crystal & symmetry & case & theory & remark & ²⁹Si isotropic hyperfine coupling constant [MHz] & anisotropic part b of the silicon-29 hyperfine interaction (where A∥ = a + 2b) [MHz] \\
\hline
Si & - & platinum–oxygen complex (Pt_Si–O_i), charge +1, spin 1/2, about Cs symmetry, nucleus: Si with 4 Si at 2.35 to 2.37 Å, 6.03 Å from the atom with the most spin, mean of 2 alike & DFT-HSE06 & probably depends on the cell's size; the isotropic part lacks core polarization & -7.67 & -2.80 \\
4H-SiC & P63mc & vacancy–hydrogen complex (V_C–H_i), 4H polytype, charge 0, spin 1/2, on the quasi-cubic site of C, about Cs symmetry, nucleus: Si with 4 C at 1.87 to 1.90 Å, 3.02 Å from the atom with the most spin, mean of 2 alike & DD-PBE0 on HSE06 geometries & the isotropic part lacks core polarization & -15.8 & -1.60 \\